DFT results

Within optB86b-vdW, a germanium-for-arsenic substitution in AsAuN2Ti4 (space group P-6m2) (on 1 of 4 sublattice sites) (remark: doubtful: it includes the strain energy of another functional's geometry) is found to have an energy of substitution of 0.5 eV. Within HSEsol, the (100) surface of As2Ga5PSb2 (space group I-4m2) (8.2 Å slab) is found to have a calculated VBM–CBM gap of 1.2 eV. A (001)-oriented film of Ag2AlCu3 (~13 Å thick, indexed on the ordered crystal's axes, outermost Ag replaced by Pt) was studied in PBEsol, where its average nearest-neighbor distance ⟨dNN⟩ equals 2.526 Å, its thickness d from the bottommost to the topmost atom equals 10.74 Å and its nearest-neighbor distance between a substituted site and the rest of the film equals 2.425 Å. Within r2SCAN, neutral antisite tantalum on the platinum sublattice in Pt2Se10Sn2Ta (space group P-3m1) (45-site supercell) is found to have a N(E) within ~0.4 eV of EF of 0.248 states/eV per atom. The (11-20) surface of Na6AsBi (space group P-6m2) (13.1 Å film) was studied in optPBE-vdW, where its calculated VBM–CBM gap equals 0.0 eV. Within PBEsol, CuGeSr (space group P2_13) is found to have a volume per atom of 23 Å³ per atom. Within r2SCAN, a platinum-for-palladium substitution in MoSi2-type PdTi2 (space group I4/mmm) (on 1 of 9 sublattice sites) is found to have an energy of substitution of -1.0 eV. The (100) surface of Mn2NPY (space group Cmcm) (3.6 Å slab) was studied in SOGGA (remark: doubtful: it includes the strain energy of another functional's geometry), where its surface energy per unit area equals 2.4 J m-2. A neutral selenium vacancy (site 1 of 4) in In3SSe2 (space group P3m1) (pure-element reservoirs, 48-atom supercell) was studied in r2SCAN+D3(BJ), where its ΔEf equals 2.7 eV. Neutral antisite magnesium on the sodium sublattice (site 3 of 4) in MgNa4Se6Si2 (space group C2) (pure-element reservoirs, 26-atom supercell) was studied in TPSS (remark: doubtful: it includes the strain energy of another functional's geometry), where its ΔEf equals 1.8 eV. Within mBEEF, a tungsten-for-chromium substitution in trichromium dicarbide (space group R-3c) (on 1 of 24 sublattice sites) is found to have a N(E) within ~0.4 eV of EF of 0.985 states/eV per atom. ZrSn2O6 (space group P-31m) was studied in r2SCAN, where its unit cell dimension a equals 5.267 Å and its cell parameter along the c axis equals 4.579 Å. ScNbSi (space group I4/mmm) was studied in r2SCAN, where its N(E) within ~0.2 eV of EF equals 1.020 states/eV per atom. Within LDA, the (001) surface of Sn2YZn2 (space group Cmcm) (6.5 Å slab) (remark: doubtful) is found to have a N(E) within ~0.2 eV of EF of 0.708 states/eV per atom. Within PBEsol, antifluorite dimagnesium germanide is found to have a volume per atom of 21 Å³ per atom. Within r2SCAN, the (11-20) surface of Cd4MgS5 (space group R3m) (6.2 Å slab) is found to have a conduction band minimum below the vacuum level of 3.8 eV.